Calculated properties

When the rupture of the Si–N linkage of SiF3–NHSiF3 (a molecular model of silicon nitride) on reaction with the F⁻ ion in water (1 M etchant, 3 more waters treated explicitly, associative channel) is calculated with r2SCAN-D4/SMD//B3LYP-D4 (remark: this method missed its lab check; ωB97M-V's Si-N barriers are far below those from measured etch rates), the Δ‡G at 25 °C (greatest increase from the reactants or any preceding local minimum) is 41.6 kJ/mol and the base-10 logarithm of the per-bond Eyring rate in s⁻¹ at 25 °C and an etchant concentration of 1 mol L⁻¹ is 5.5.
We ran r2SCAN+rVV10 on a single F adatom on bare rutile TiO2(110) (remark: this method missed its lab check on barriers; it may desorb before it hops; the search for paths was incomplete; a saddle lies slightly off the traced path; may depend on the cell and k-mesh; depends on the slab's thickness) and found that its lowest hopping diffusion barrier is 1.287 eV and its E_d (hopping, second easiest direction) is 3.072 eV.